Computed values

At the r²SCAN+rVV10 level, a single Na adatom on graphene shows a nearest-neighbour distance to C at the preferred adsorption site of 2.61 Å, an adatom height at the lowest-energy site, relative to the outermost atom of the clean surface of 2.15 Å, a QTAIM (Bader) charge at the minimum-energy site of 0.92 e and an adatom local spin magnetic moment, magnitude, by Hirshfeld analysis at the energetically most favorable site of 0.00 μB.